Simulation summary

r²SCAN gives monoclinic Mn₃Pd₇ (C2/m) a density of 10.17 g/cm³, an energy above competing phases of 8 meV/atom, a cohesive energy of 4.25 eV/atom and a states at Fermi level of 0.51 per eV per atom.
r2SCAN+rVV10 gives monoclinic Ag₂HfO₅Si (P2₁/c) a density of 7.16 g/cm³, an energy above competing phases of 49 meV/atom and a cohesive energy of 5.91 eV/atom.
a test of r2SCAN+U's magnetic order (no splitting calculated) gives tetragonal Gd₂Ni₂O₅ (P4/mmm) (remark: not an altermagnet) a mean altermagnetic splitting in HSE06 of 0.000 eV.
r²SCAN predicts that Zr2Fe12P7 (P-6) (remark: the magnetic order is undecided) has a net magnetic moment of 0.0 μB per atom.
r²SCAN gives tetragonal Co₄Ni₄Zn (I4/mmm) a shear modulus of 86 GPa and a Young's modulus of 225 GPa.
r²SCAN predicts that tetragonal O₈Pa₂ScY (P4/mmm) has a bulk modulus of 215 GPa.
r²SCAN predicts that orthorhombic CuSiTa (Pnma) has a bulk modulus of 207 GPa.
r²SCAN gives rhombohedral Mn₃RuSi (R3m) a bulk modulus of 134 GPa.
GGA-PBEsol gives CsCl-type AlNi a density of 6.07 g/cm³ and a states at Fermi level of 0.40 per eV per atom. As measured, it has a density of 5.9 g/cm³ (B2, approximate).
r2SCAN+rVV10 predicts that orthorhombic BC₂Sr (Pnma) has a volume of 14 Å³ per atom.
r²SCAN predicts that rhombohedral C₅HfW₄ (R3m) has a volume of 11 Å³ per atom.
r²SCAN gives a (110) slab of orthorhombic MnS₄Sc₂ (Imma) an ionization potential of 5.3 eV.